MnZnO2 (Pmc21) was studied in PET-OMat-S (machine-learned potential) (remark: without LO-TO splitting), where its ω_max(Γ) equals 491 cm-1.

Within GGA-PBEsol, LaMnGa2 (P4/mmm) is found to have a N(E) within ~0.2 eV of E_F of 0.846 states/eV per atom, a spin polarisation of the electronic states near the Fermi level of -35.44 % and a max. atomic spin moment m_s of 3.083 μB.